DFT results

Task: estimate the LAK on r²SCAN geometries result for a Zn atom (bonded to 4 O; to 5 O without the defect; 1.91 Å from the defect) at an O vacancy (charge +2; the missing O was bonded to 1 In, 1 Ga and 2 Zn; nearest metals Zn at 1.9 Å, Ga at 2.1 Å, Zn at 2.5 Å, In at 3.0 Å and Ga at 3.1 Å) in InGaZnO₄ in the amorphous state (remark: such values missed their lab check; a learned potential made the glass).
Answer: ⁶⁷Zn quadrupole coupling constant (C_Q) 31.1 MHz